{"compound": "amorphous multicomponent oxide with In, Ga and Zn cations in a mole ratio of 1:3:6", "system": "Zn atom (bonded to 4 O; to 5 O without the defect; 2.88 Å from the defect) at an O vacancy holding one H (charge -1; as H on metal; the missing O was bonded to 2 Ga and 2 Zn; nearest metals Ga at 1.8 Å, Ga at 2.2 Å, Zn at 2.4 Å, Zn at 2.6 Å and Zn at 2.9 Å)", "method": "DFT (r2SCAN)", "remark": "not checked against measurements; a learned potential made the glass; metals trap two of the electrons, and in HSE06 such forms are almost never as stable as charge +1; without the cell's charged background, about 0.2 eV higher per unit of positive charge; with the core hole its sign may differ", "initial-state ΔBE(Zn 1s) vs. the Zn mean in the defect-free film [eV]": -0.14, "defect-induced initial-state shift in the Zn 1s binding energy of the same atom [eV]": -0.02}
{"compound": "reactant complex of the gas-phase reaction Hf(CH3O)3Cp + SiH(NH2)3 → HfH(CH3O)2Cp + Si(NH2)3(OCH3)", "system": "singlet; second reactant: a molecular model of a hydride on nitride; surface modeled: silicon nitride", "method": "PW6B95-D3(BJ)//ωB97X-D3(BJ)", "remark": "not checked against measurements", "enthalpy change from the free reactants at 298 K [kJ mol⁻¹]": -44.1}
{"compound": "one F atom replacing one O atom in amorphous In-Ga oxide (In:Ga atomic ratio 1:5)", "system": "at the oxygen position bound to gallium at 1.91, 2.06 and 2.07 Å and to indium at 2.33 Å before defect formation", "method": "HSE06 (relaxed in HSE06)", "remark": "a learned potential made the glass; not checked against measurements; one site in one model", "transition level ε(+1/−1) measured down from the CBM [eV]": -0.63}
{"compound": "transformation of surface-bound Ta(NH)F into surface-bound Ta(HF)N on the nitrogen-terminated (10-11) face of epsilon-TaN", "method": "harmonic transition-state theory on r2SCAN+rVV10//rev-vdW-DF2", "remark": "the same calculation in rev-vdW-DF2 missed its lab check on barriers; no saddle, and the path may rise further", "decadic logarithm of the forward rate coefficient in s⁻¹ at 200 °C": -20.1, "decadic logarithm of the forward rate coefficient in s⁻¹ at 300 °C": -14.1, "decadic logarithm of the forward rate coefficient in s⁻¹ at 400 °C": -9.9}
{"compound": "reaction Co(acac)2* → Co(CH3C(O)CHC(CH2)O)(acac)* + H* on Al/Co-terminated CoAl(110)", "system": "acac: acetylacetonate", "method": "r2SCAN+rVV10//rev-vdW-DF2", "remark": "this method puts whole depositions too far uphill; the program warned about an electronic state; may be bound too weakly, as this method favours another spin; the slab's lower magnetic state isn't used", "reaction energy at infinite separation of the adsorbed species [eV]": -0.69}
{"compound": "rutile-phase TiO2 containing 2 Y in place of Ti and 1 vacant O site per 8 formula units", "system": "Imm2 configuration, lowest in energy of those found, (001) film with biaxial strain η = +2%, axes in the ideal rutile setting, b ≥ a, single domain at T = 0 K and constant strain", "method": "DFT (LDA)", "remark": "the same calculation in r2SCAN+rVV10 missed its lab check; undoped rutile TiO2 comes out much too soft", "mean static dielectric constant ε0": 34.0, "out-of-plane static dielectric constant": 35.6, "static relative permittivity along the a axis": 33.1, "static dielectric constant along b": 33.2, "εc(0)": 35.6}
{"compound": "amorphous multicomponent oxide with In, Ga and Zn cations in a mole ratio of 3:1:2", "system": "O atom (bonded to 3 In and 1 Zn; 2.43 Å from the defect) at interstitial H (charge -1; as H on metal; nearest metals In at 1.8 Å, In at 2.0 Å, In at 2.8 Å, In at 3.0 Å and In at 3.4 Å)", "method": "DFT (r2SCAN)", "remark": "such values missed their lab check; a learned potential made the glass; usually not the lowest form at this charge; includes a lasting rearrangement of the glass", "C_Q(¹⁷O) [MHz]": -1.31, "η (EFG)": 0.06}
{"compound": "SiO2 in the amorphous state", "system": "reaction Si-O + H2O → Si-OH + H-O of one molecule with one Si-O bond, single 1.61 Å bond picked for low TS energy, attacked Si 4-fold coordinated by O, leaving O 2-fold coordinated by Si, bond angle at that O 132°", "method": "PBE0-D3(BJ) on r2SCAN+rVV10 geometries", "remark": "a learned potential made the glass", "calculated Γ-point band gap of the cell before the molecule is introduced [eV]": 8.30, "calculated band gap Eg of the simulation cell (Γ point, pre-reactive complex) [eV]": 7.52, "calculated zone-centre energy gap of the cell at the product geometry [eV]": 8.20}
{"compound": "aqueous complexation reaction [Ga(H2O)6]3+ + C6H5N3 = [Ga(C6H5N3)(H2O)5]3+ + H2O", "system": "ligand, in any protonation state: benzotriazole", "method": "ωB97M-V/C-PCM//B3LYP-D4 with no outer waters", "remark": "the same calculation in ωB97M-V/SMD missed its lab check", "decadic logarithm of the complexation constant at 25 °C": 2.6}
{"compound": "the gas-phase dissociation Ti(OMe)4 → Ti(OMe)3 + OCH3", "method": "ωB97M-V//ωB97X-D3(BJ)", "remark": "not checked against measurements", "BDE at 0 K [eV]": 3.81}
{"compound": "dissociative electron attachment to gas-phase HCHO yielding CH2⁻ + O", "method": "CCSD(T)//ωB97X-D3(BJ)", "remark": "not checked against measurements", "thermochemical reaction threshold ΔE(0 K) [eV]": 6.98}
{"compound": "gaseous WCl5(NCO)", "system": "name: pentachloro(isocyanato)tungsten", "method": "r2SCAN-D4//ωB97X-D3(BJ)", "remark": "not checked against measurements", "IP_vert [eV]": 10.31, "ionization energy (adiabatic) [eV]": 9.91, "vertical electron affinity [eV]": 3.51, "adiabatic electron affinity EA_ad [eV]": 3.77, "first VDE of the corresponding monoanion [eV]": 3.85}
{"compound": "pair of neutral Cl and Pb atoms in vacuum", "system": "lowest potential curve found, separated-atom asymptote set to zero", "method": "scalar-relativistic PBE0", "remark": "not checked against measurements", "interaction energy ΔE_int at 0.3 Å [eV]": 8131.7, "interaction energy ΔE_int at 0.35 Å [eV]": 5493.8, "interaction energy ΔE_int at 0.4 Å [eV]": 3823.6, "interaction energy ΔE_int at 0.45 Å [eV]": 2724.1, "interaction energy ΔE_int at 0.5 Å [eV]": 1989.7, "interaction energy ΔE_int at 0.6 Å [eV]": 1136.5}
{"compound": "[Co(C3H6NO2)(H2O)4]⁺ in aqueous solution", "system": "octahedral, quartet, ligand bound by 1 amine N and 1 carboxyl O; ligand, in any protonation state: β-alaninate", "method": "B3LYP-D4/C-PCM with 12 explicit outer waters", "mean cobalt–amine nitrogen bond length [Å]": 2.130, "average Co–O(carboxyl) bond length [Å]": 2.132, "d_avg(Co–OH₂) [Å]": 2.152, "number of solute–H···OH₂ hydrogen bonds to the outer waters": 9, "number of H-bonds accepted from outer-shell waters": 5}
{"compound": "clean AlN(10-10) surface", "system": "Si atom (in C4H12NSi; bonded to 2 C and N, and to N of the surface) of reacted SiMe3(NMe2) (split into C4H12NSi (on Al and N) and CH3 (on Al)), coverage = 1.08/nm2", "method": "r2SCAN ΔSCF on r2SCAN+rVV10 geometries", "remark": "its lab check passed, but had no case like this; other products may be lower", "BE(Si 2p3/2) relative to E_vac of the surface prior to adsorption (single-line experimental calibration) [eV]": 106.30}
{"compound": "second intermediate in the aqueous cleavage of the Si-N bond of Si(CH2SiH3)(OH)2-NHSiH3 (a cluster model of SiCN) by F⁻", "system": "3 further explicit waters, etchant at 1 mol/L, associative path; at this point: adduct", "method": "ωB97M-V/SMD//B3LYP-D4", "WBI(Si–N_leaving)": 0.36, "IAO charge on the central Si atom [e]": 1.79, "leaving-nitrogen IAO charge [e]": -0.95, "Wiberg index of the Si–F bond just formed": 0.49}
{"compound": "the product complex of the gas-phase ligand exchange IrCl(CO)3 + BH3 → IrH(CO)3 + BH2Cl", "system": "singlet", "method": "ωB97X-D3(BJ)", "S − ΣS(free reactants) at 298 K, 1 bar [J/(mol K)]": -146.8, "length of the additional Ir-B bond between the two reactants [Å]": 2.27, "Mayer bond order of the additional Ir–B bond between the two reactants": 0.23, "length of the additional Ir-H bond between the two reactants [Å]": 1.84, "Mayer bond order of the additional Ir–H bond between the two reactants": 0.30, "sum of Hirshfeld charges on the atoms of the first reactant [e]": 0.16}
{"compound": "AgAuZn2", "space_group": "Fm-3m", "system": "r2SCAN structure", "method": "PBEsol + Boltzmann transport with a constant mean free path", "remark": "the same calculation in r2SCAN missed its lab check", "single-band carrier concentration at 295 K from the absolute value of the mean RH [×10²² cm⁻³]": 12.3, "Hall mobility per nanometre of carrier mean free path (T = 295 K) [cm2/V·s]": 0.597}
{"compound": "rutile TiO2 with 1 Y for Ti and 1 Ta for Ti in 16 formula units", "system": "lowest arrangement found, stress-free, space group Cm", "method": "r2SCAN+rVV10", "remark": "not checked against measurements; the rutile cell can't hold a distortion that may lower it", "Y effective coordination number": 6, "maximum yttrium offset with respect to its site in the ideal structure [Å]": 0.16, "mean distance between tantalum and its coordinating neighbours [Å]": 1.979, "min. Ta bond length [Å]": 1.940, "Ta effective coordination number": 6, "maximum tantalum offset with respect to its site in the ideal structure [Å]": 0.03}
{"compound": "the reaction CH3CNHCH3* → CH3CNHCH2* + H* on Ru(0001)", "method": "harmonic transition-state theory on RPBE//rev-vdW-DF2", "decadic logarithm of the forward rate coefficient in s⁻¹ at 200 °C": 4.3, "decadic logarithm of the forward rate coefficient in s⁻¹ at 300 °C": 5.8, "decadic logarithm of the forward rate coefficient in s⁻¹ at 400 °C": 6.8, "300 °C reverse rate constant per site at unit coverages, log10(k/s⁻¹)": 6.3}
{"compound": "clean Ge(111)-2×2 with adatoms", "system": "reaction PH3(g) → PH2* + H* (dissociative adsorption; PH2 goes to the Ge rest atom and H to the Ge adatom) at an adatom and the nearest rest atom (bare Ge and bare Ge), 1.66 nm² cell", "method": "r2SCAN+rVV10", "remark": "this method missed its lab check on barriers", "activation energy from the adsorbed state [eV]": 0.28, "ETS relative to separated reactants [eV]": 0.04, "Ea,rev [eV]": 0.99, "Ea,overall (largest energy increase from any state to a later one) [eV]": 0.28}
{"compound": "bare W(110) surface", "system": "reaction Hf(NMe2)4 → C8H23HfN4* + H* (by C-H scission; Hf(NMe2)4 = tetrakis(dimethylamido)hafnium) at a full inhibitor layer of 3-hexyne (bound by hexyne → C6H9* + ½ H2; 3.4 per nm²), less one molecule per cell,, 1.48 nm² supercell", "method": "r2SCAN+rVV10", "Bader atomic charge of the W atom taking part in the reaction, at the transition state [e]": 0.17, "Bader atomic charge of the C atom taking part in the reaction, at the transition state [e]": 0.36, "Bader atomic charge of the H atom taking part in the reaction, at the transition state [e]": -0.28}
{"compound": "aqueous cleavage of the Zn-O bond of Zn(OH)(H2O)2-OIn(OH)2(H2O) (a cluster model of an oxide of In, Ga, Zn or Sn, such as IGZO or ITO) by F⁻", "system": "with 3 extra explicit water molecules and 1 M etchant, route where the new group first attaches to the metal", "method": "ωB97M-V/SMD//B3LYP-D4", "remark": "this method missed its lab check; the metal has fewer neighbors than in many solids, so may react far more easily than its film; the metal may hold too few waters; ωB97M-V's barriers on metals are below measured ones; forms with a further bridge, which can be much lower, were left out", "effective activation Gibbs energy at 25 °C (maximum rise above the lowest preceding minimum, reactants included) [kJ mol⁻¹]": 34.6, "log₁₀(k_TST/s⁻¹) per bond (25 °C, [etchant] = 1 M)": 6.7}
{"compound": "beta-trisilicon tetranitride", "system": "aluminum–carbon defect pair (Al_Si–C_N), charge +1, spin 1/2, on the N site with 3 Si at a mean 1.73 Å, about C1 symmetry, nucleus: N with 3 Si at 1.73 to 1.74 Å, 2.79 Å from the atom with the most spin", "method": "hybrid DFT (HSE06)", "isotropic ¹⁴N hfcc [MHz]": 9.51, "b(¹⁴N) in A∥ = a + 2b [MHz]": 3.52, "¹⁴N quadrupole coupling constant e²qQ/h [MHz]": -2.06, "quadrupole asymmetry parameter": 0.06, "integrated spin magnetization in the atom's Voronoi volume [electrons]": 0.063, "PAW-sphere s spin population of the atom [electrons]": 0.004}